First-principles data

r²SCAN gives orthorhombic PbZnSiO₄ (Pna2₁) a magnetic moment of 0.00 Bohr magnetons per atom.

r²SCAN gives monoclinic CoSi₃P₃ (P2₁) a magnetic moment of 0.00 Bohr magnetons per atom.

optB86b-vdW gives rhombohedral Ba₂PtAl (R3m) a magnetic moment of 0.00 Bohr magnetons per atom.

HSE gives monoclinic Zn₈Ge₈Sb₁₅As (C2) a magnetic moment of 0.00 Bohr magnetons per atom.

r²SCAN+rVV10 gives rhombohedral CdZnTeSe (R3m) a magnetic moment of 0.00 Bohr magnetons per atom.

r²SCAN predicts that PrMoN2 (Pnma) (remark: 4f moments left out) has a magnetic moment of 0.00 Bohr magnetons per atom.

r²SCAN+U gives Zr2SnO6 (C2/m) a magnetic moment of 0.00 Bohr magnetons per atom.

r²SCAN+rVV10 gives orthorhombic Sc₂InSe₄ (Cmcm) a magnetic moment of 0.00 Bohr magnetons per atom.